Computed values

HSE06 hybrid DFT gives Cu4Zn2Sn2SeS3Te4 [Cm] (remark: doubtful: it includes the strain energy of another functional's geometry) an energy of mixing from Cu2ZnSnSe2Te2 and Cu2ZnSnS2Te2 in the Fmm2 structure of 0.371 meV/atom.